Simulation summary

## Zr2Ni6Cu in #12, (011) surface plane, ISPIN = 1
DFT (r2SCAN) results
surface energy: 2.38 J m⁻²

## chalcopyrite CuAlTe2, (110) surface plane
DFT (r2SCAN) results
ionization potential (IP): 5.16 eV